Computed values

Au3Al2GaSe6 [No. 8] | PET-OMat-S (machine-learned potential) | ΔE_f: -0.34 eV atom⁻¹
SnSSe [Cc], +0.8% uniaxial strain along [010] | PBEsol | E(ε) − E(0): 0.011 meV per atom | tension-positive uniaxial stress: 0.053 GPa
GeHfO3 [No. 38] | PET-OMat-S (machine-learned potential) | average volume per atom: 14.1 Å3/atom
Hf8Al4CN3 [No. 164] | WC | electronic density of states near the Fermi level (within about 0.4 eV): 0.340 states/eV per atom